Computed values

- alpha-Ta5Si3 (I4/mcm), +0.8% biaxial strain in the (001) plane: DFT-r2SCAN lattice constant a 6.582 Å, lattice constant c 11.80 Å, density 12.85 g/cm³, mean distance to the nearest neighbour 2.569 Å, shortest distance from Si to its first shell of neighbours 2.412 Å, longest distance from Si to its first shell of neighbours 2.951 Å; vs expt.: unstrained Ta5Si3 (I4/mcm): density = 13.06 g/cm³ (given as specific gravity); unstrained Ta5Si3 (α, Cr5B3 type, I4/mcm): a = 6.516, c = 11.873 Å